Ca2FeNi3As4 (No. 115) by r2SCAN → density of states at the Fermi level 0.48 per eV per atom
Ca5Al2Sn (No. 140), recoil-free γ-ray resonance absorption by tin-119 by r2SCAN → isomer shift (IS) at the Sn site relative to CaSnO3 or SnO2 1.89 mm/s, electric quadrupole splitting at the tin nucleus 0.07 mm/s, principal component of the electric field gradient at the tin site -0.82 ×10²¹ V/m², (Vxx − Vyy)/Vzz at the Sn site 0.00